InGaZnO4 in the amorphous state, O atom (bonded to 2 In, 1 Ga and 1 Zn; 3.43 Å from the defect) at an O vacancy holding one H (charge -1; as H on metal; the missing O was bonded to 1 In, 1 Ga and 1 Zn; nearest metals Ga at 1.4 Å, In at 1.7 Å, Zn at 2.2 Å, Zn at 3.3 Å and In at 3.5 Å) by LAK on r²SCAN geometries (remark: such values missed their lab check; a learned potential made the glass; metals trap two of the electrons, and in HSE06 such forms are almost never as stable as charge +1) → quadrupole coupling C_Q of ¹⁷O 3.51 MHz